Relaxed structures from a DFT study of anatase TiO2 with 1 Y for Ti and 1 interstitial Li in 16 formula units; lowest arrangement found, stress-free

They can include metastable forms, forms that only their symmetry keeps from distorting, and reference structures, such as a clean host or a free molecule. Many lattices were held, and may come from another functional. Learned potentials proposed many of the starting structures, and made any amorphous part.

A crystal, started in the anatase structure (1 Li, 32 O, 15 Ti and 1 Y atoms), loosely relaxed in PBEsol with the lattice free:
49
Lattice="7.6321 -0.0003 0.0112 -0.0003 7.5707 -0.0088 0.014 -0.0109 9.7481" pbc="T T T"
Ti 3.872 0.033 0.039
Ti 7.605 0.033 0.043
Ti 3.739 3.817 0.073
Ti 7.529 3.817 0.063
O 3.859 1.904 0.477
O 7.618 1.906 0.478
O 3.87 5.728 0.471
O 7.605 5.726 0.472
O 0.135 0.032 2.05
O 3.75 0.032 2.061
O 3.924 3.819 2.078
O 7.571 3.819 2.079
Ti 3.921 5.683 2.447
Ti 7.62 5.681 2.449
Ti 3.914 1.966 2.458
Ti 7.631 1.97 2.46
Li 1.943 0.023 2.689
O 1.937 1.953 2.759
O 1.937 5.672 2.757
O 5.759 1.842 2.861
O 5.759 5.8 2.853
O 3.882 1.946 4.417
O 7.627 1.952 4.424
O 3.885 5.668 4.407
O 7.624 5.662 4.415
O 1.936 0.017 4.68
Ti 1.938 5.611 4.734
Ti 1.938 1.797 4.751
Ti 5.755 1.916 4.902
Ti 5.755 5.69 4.904
O 1.94 3.809 5.066
O 5.756 0.022 5.354
O 5.745 3.807 5.358
O 1.94 1.676 6.691
O 1.94 5.922 6.653
O 5.753 1.906 6.9
O 5.752 5.709 6.892
Ti 5.755 0.021 7.34
Y 1.935 3.798 7.269
Ti 5.747 3.804 7.38
Ti 1.94 0.008 7.46
O 0.012 0.016 7.81
O 3.868 0.016 7.816
O 3.964 3.817 7.909
O 7.534 3.818 7.893
O 1.939 0.008 9.359
O 5.755 0.025 9.38
O 1.942 3.806 9.544
O 5.747 3.793 9.487

A crystal, started in the anatase structure (1 Li, 32 O, 15 Ti and 1 Y atoms), loosely relaxed in PBEsol with the lattice free:
49
Lattice="7.6458 -0.0021 0.0067 -0.0021 7.6064 0.0028 0.0084 0.0036 9.6394" pbc="T T T"
Y 3.826 3.833 0.018
Ti -0.002 7.595 0.035
Ti 3.823 0.03 0.066
O 0.006 1.9 0.432
O 7.638 5.714 0.446
O 3.816 1.789 0.621
O 3.82 5.872 0.59
O 7.644 0.002 2.007
O 0.003 3.805 1.975
O 3.825 0.026 2.218
O 3.821 3.807 2.266
Ti 7.646 1.914 2.407
Ti 7.639 5.709 2.442
Ti 3.82 2.007 2.549
Ti 3.82 5.844 2.525
O 1.889 1.897 2.865
O 5.756 1.897 2.866
O 1.887 5.72 2.857
O 5.75 5.715 2.863
O 7.644 1.869 4.423
O 7.639 5.706 4.423
O 3.819 5.736 4.49
O 3.823 1.871 4.56
Ti 1.855 1.858 4.799
Ti 5.777 1.855 4.798
Ti 1.881 5.692 4.797
Ti 5.719 5.683 4.809
O 1.864 3.796 5.175
O 5.781 3.79 5.179
O 1.86 7.588 5.245
O 5.773 7.584 5.255
O 1.932 1.862 6.796
Li 3.836 1.873 6.82
O 5.732 1.862 6.802
O 1.955 5.713 6.815
O 5.707 5.701 6.826
Ti 1.94 3.821 7.14
Ti 5.873 3.799 7.149
Ti 5.78 7.543 7.258
Ti 1.88 7.558 7.254
O 3.817 3.677 7.409
O 0.022 3.763 7.433
O 3.831 0.106 7.668
O 0.005 7.583 7.656
O 5.891 3.832 9.075
O 1.777 3.855 9.065
O 1.908 7.603 9.226
O 5.747 7.606 9.231
Ti 0.013 3.812 9.621

A crystal, started in the anatase structure (LiTi15YO32), loosely relaxed in PBEsol with the lattice free:
{"group": "C2", "cell": {"a": 10.799, "b": 10.798, "c": 9.615, "beta": 90.15}, "sites": [["Li", "2a", 0, 0.7495, 0], ["O", "4c", 0.0002, 0.4963, 0.7954], ["O", "4c", 0.0002, 0.2497, 0.706], ["O", "4c", 0.0006, 0.0035, 0.796], ["O", "4c", 0.0007, 0.7506, 0.2633], ["O", "4c", 0.1231, 0.8732, 0.0334], ["O", "4c", 0.1233, 0.6268, 0.9658], ["O", "4c", 0.1246, 0.125, 0.5431], ["O", "4c", 0.1247, 0.3744, 0.4571], ["O", "4c", 0.1248, 0.3755, 0.041], ["O", "4c", 0.125, 0.1257, 0.9595], ["O", "4c", 0.1336, 0.8837, 0.4391], ["O", "4c", 0.1347, 0.6155, 0.5601], ["O", "4c", 0.2461, 0.2498, 0.2045], ["O", "4c", 0.2468, 0.2493, 0.796], ["O", "4c", 0.2492, 0.9988, 0.269], ["O", "4c", 0.2499, 0.9994, 0.7028], ["Ti", "2a", 0, 0.0083, 0], ["Ti", "2a", 0, 0.4949, 0], ["Ti", "2b", 0, 0.2494, 0.5], ["Ti", "4c", 0.1207, 0.8708, 0.2402], ["Ti", "4c", 0.1241, 0.3742, 0.2531], ["Ti", "4c", 0.1258, 0.1242, 0.7475], ["Ti", "4c", 0.1342, 0.6159, 0.7594], ["Ti", "4c", 0.2433, 0.2518, 0.0002], ["Ti", "4c", 0.2495, 0.9993, 0.4962], ["Y", "2b", 0, 0.7489, 0.5]]}

A crystal, started in the anatase structure (1 Li, 32 O, 15 Ti and 1 Y atoms), loosely relaxed in PBEsol with the lattice free:
49
Lattice="7.6245 0.0004 -0.0164 0.0004 7.6158 0.005 -0.0204 0.0063 9.6597" pbc="T T T"
Ti 0.058 0.022 0.014
Ti 0.06 3.804 0.019
Ti 3.841 3.82 0.007
Ti 3.838 7.613 0.014
O 0.036 5.713 0.332
O 3.789 5.712 0.332
O 0.043 1.906 0.402
O 3.811 1.905 0.358
O 0.009 0.025 1.959
O 3.797 0.024 1.954
O 0.006 3.784 1.962
O 3.803 3.783 1.954
Ti 3.684 5.711 2.314
Ti 7.516 5.714 2.28
Ti 3.815 1.905 2.399
Ti 7.614 1.904 2.383
O 1.889 5.704 2.625
O 5.708 5.711 2.557
O 1.914 1.905 2.825
O 5.719 1.9 2.838
O 0.116 5.724 4.214
O 3.66 5.718 4.234
O 0.013 1.902 4.387
O 3.816 1.908 4.397
Ti 1.881 5.712 4.735
Ti 1.888 1.903 4.788
Ti 5.729 1.905 4.84
Y 5.701 5.714 4.8
O 1.884 0.005 5.241
O 1.88 3.808 5.241
O 5.777 0.142 5.408
O 5.789 3.668 5.396
O 1.976 1.905 6.814
O 1.887 5.713 6.787
O 5.614 1.908 7.016
O 5.697 5.711 7.056
Ti 1.867 3.853 7.225
Ti 1.859 7.573 7.229
Ti 5.76 3.792 7.331
Ti 5.748 7.559 7.339
Li 3.788 1.902 7.36
O 0.014 0.034 7.667
O 3.782 0.038 7.661
O 0.018 3.775 7.669
O 3.784 3.77 7.66
O 1.901 0.008 9.223
O 1.903 3.816 9.225
O 5.716 0.02 9.29
O 5.719 3.799 9.289

A crystal, started in the anatase structure (1 Li, 32 O, 15 Ti and 1 Y atoms), relaxed in PBEsol with the lattice free:
49
Lattice="7.6169 -0.0001 -0.0082 -0.0001 7.6506 0.0043 -0.0101 0.0054 9.6185" pbc="T T T"
Ti 3.802 3.82 0.011
Ti 7.613 3.815 0.033
Y 7.607 7.639 0.019
O 3.803 1.916 0.418
O 3.803 5.729 0.419
O -0.001 2.043 0.587
O 0 5.59 0.585
O 3.806 3.823 1.985
O 3.799 7.648 1.954
O 7.609 3.809 2.207
O 7.613 0.013 2.31
Ti 3.806 1.904 2.38
Ti 3.806 5.731 2.377
Ti -0.003 1.876 2.496
Ti -0.003 5.596 2.498
O 5.678 1.938 2.846
O 1.928 5.705 2.849
O 5.682 5.709 2.844
O 1.931 1.942 2.851
O 3.808 1.9 4.425
O 3.808 5.754 4.422
O -0.004 1.907 4.483
O -0.004 5.738 4.48
Li 7.608 7.643 4.531
Ti 1.96 1.972 4.821
Ti 5.672 1.972 4.82
Ti 1.961 5.698 4.823
Ti 5.67 5.697 4.822
O 1.836 7.651 5.129
O 5.767 7.65 5.135
O 1.916 3.829 5.207
O 5.699 3.829 5.208
O 1.911 1.943 6.775
O 5.674 1.942 6.776
O 1.91 5.71 6.777
O 5.675 5.712 6.778
Ti 1.81 7.653 7.121
Ti 5.568 7.653 7.124
Ti 1.887 3.827 7.238
Ti 5.69 3.827 7.239
O -0.005 7.65 7.387
O 3.783 7.65 7.387
O 3.793 3.827 7.64
O 7.603 3.823 7.665
O 2.026 0.005 9.033
O 5.553 0.005 9.039
O 1.895 3.826 9.209
O 5.694 3.826 9.207
Ti 3.786 7.653 9.591

A crystal, started in the anatase structure (1 Li, 32 O, 15 Ti and 1 Y atoms), relaxed in r2SCAN+rVV10 with the lattice free:
49
Lattice="7.626 -0.0001 -0.0081 -0.0001 7.6593 0.0042 -0.0101 0.0053 9.6023" pbc="T T T"
Ti 3.806 3.824 0.011
Ti 7.622 3.818 0.033
Y 7.613 7.646 0.021
O 3.806 1.918 0.414
O 3.806 5.734 0.415
O -0.001 2.047 0.583
O -0.001 5.592 0.583
O 3.81 3.827 1.986
O 3.804 7.656 1.955
O 7.619 3.814 2.211
O 7.622 0.013 2.321
Ti 3.811 1.906 2.375
Ti 3.811 5.738 2.373
Ti -0.002 1.886 2.493
Ti -0.002 5.606 2.496
O 1.934 1.946 2.842
O 5.686 1.942 2.837
O 1.93 5.709 2.84
O 5.689 5.713 2.835
O 3.813 1.899 4.421
O 3.813 5.763 4.419
O -0.004 1.907 4.479
O -0.004 5.746 4.477
Li 7.618 7.651 4.519
Ti 1.964 1.974 4.813
Ti 5.679 1.975 4.811
Ti 1.965 5.704 4.815
Ti 5.676 5.703 4.814
O 1.835 7.659 5.117
O 5.775 7.659 5.121
O 1.92 3.833 5.195
O 5.703 3.833 5.195
O 1.913 1.945 6.767
O 5.681 1.944 6.767
O 1.913 5.717 6.769
O 5.681 5.719 6.77
Ti 1.816 0.003 7.105
Ti 5.578 0.003 7.106
Ti 1.889 3.832 7.227
Ti 5.696 3.832 7.227
O -0.005 7.66 7.365
O 3.788 7.66 7.369
O 3.798 3.831 7.622
O 7.611 3.828 7.647
O 2.028 7.662 9.026
O 5.555 7.662 9.03
O 1.898 3.829 9.197
O 5.7 3.829 9.194
Ti 3.789 7.661 9.572

A crystal, started in the anatase structure (1 Li, 32 O, 15 Ti and 1 Y atoms), relaxed in LDA with the lattice free:
49
Lattice="7.5554 -0.0003 -0.0066 -0.0003 7.588 0.003 -0.0082 0.0037 9.5302" pbc="T T T"
Ti 3.771 3.789 0.011
Ti 7.55 3.784 0.042
Y 7.543 7.577 0.022
O 3.771 1.897 0.408
O 3.771 5.684 0.408
O 0.003 2.022 0.579
O 0.003 5.548 0.578
O 3.767 7.584 1.941
O 3.775 3.791 1.97
O 7.543 3.78 2.178
O 7.55 0.001 2.303
Ti 3.774 1.888 2.356
Ti 3.774 5.689 2.356
Ti -0.003 1.897 2.473
Ti -0.003 5.591 2.475
O 1.912 1.929 2.82
O 5.635 1.923 2.816
O 1.91 5.653 2.819
O 5.637 5.659 2.815
O -0.004 1.889 4.445
O 3.776 1.875 4.384
O -0.004 5.69 4.444
O 3.776 5.709 4.382
Li 7.547 7.58 4.463
Ti 1.938 1.946 4.778
Ti 5.623 1.946 4.776
Ti 1.939 5.646 4.78
Ti 5.622 5.645 4.778
O 1.814 7.586 5.076
O 5.726 7.586 5.081
O 1.897 3.793 5.16
O 5.653 3.793 5.16
O 1.901 1.921 6.719
O 5.626 1.92 6.718
O 1.899 5.663 6.72
O 5.628 5.664 6.72
Ti 1.818 7.587 7.058
Ti 5.556 7.587 7.059
Ti 1.874 3.792 7.173
Ti 5.651 3.792 7.173
O 3.754 7.582 7.336
O 7.543 7.583 7.308
O 3.765 3.792 7.567
O 7.543 3.789 7.589
O 2.003 0.005 8.954
O 5.513 0.005 8.958
O 1.879 3.792 9.13
O 5.652 3.792 9.129
Ti 3.756 7.588 9.489

A crystal, started in the anatase structure (LiTi15YO32), loosely relaxed in PBEsol with the lattice free:
{"group": "C2", "cell": {"a": 10.784, "b": 10.783, "c": 9.656, "beta": 90.28}, "sites": [["Li", "2a", 0, 0.9971, 0], ["O", "4c", 0.0001, 0.4991, 0.7325], ["O", "4c", 0.0004, 0.9988, 0.7077], ["O", "4c", 0.0014, 0.7498, 0.2038], ["O", "4c", 0.0029, 0.248, 0.7966], ["O", "4c", 0.1199, 0.1177, 0.9588], ["O", "4c", 0.1205, 0.8772, 0.042], ["O", "4c", 0.1243, 0.1235, 0.544], ["O", "4c", 0.1248, 0.8744, 0.4566], ["O", "4c", 0.1273, 0.3705, 0.0345], ["O", "4c", 0.1282, 0.6259, 0.965], ["O", "4c", 0.1326, 0.3648, 0.4384], ["O", "4c", 0.1356, 0.6329, 0.5595], ["O", "4c", 0.2483, 0.9975, 0.2042], ["O", "4c", 0.2494, 0.2506, 0.2722], ["O", "4c", 0.2498, 0.2496, 0.7029], ["O", "4c", 0.2499, 0.0018, 0.797], ["Ti", "2a", 0, 0.2493, 0], ["Ti", "2a", 0, 0.7423, 0], ["Ti", "2b", 0, 0.9992, 0.5], ["Ti", "4c", 0.118, 0.3804, 0.2411], ["Ti", "4c", 0.1255, 0.8729, 0.2527], ["Ti", "4c", 0.1268, 0.1252, 0.7478], ["Ti", "4c", 0.134, 0.6325, 0.7579], ["Ti", "4c", 0.2464, 0.496, 0.9995], ["Ti", "4c", 0.2492, 0.2497, 0.4943], ["Y", "2b", 0, 0.5003, 0.5]]}
